DFT results

B3LYP-D4/C-PCM with no outer waters run on [In(C2H4NO2)(H2O)4]²⁺ in aqueous solution, octahedral, singlet, ligand bound by 1 O on N and 1 carbonyl O, protonated at amide N; ligand, in any protonation state: acetohydroxamate finished: bond length from In to the ligand's O on N = 2.135 Å, bond length from In to the ligand's carbonyl O = 2.170 Å, shortest In–OH2 bond length = 2.205 Å, longest In–water bond distance = 2.240 Å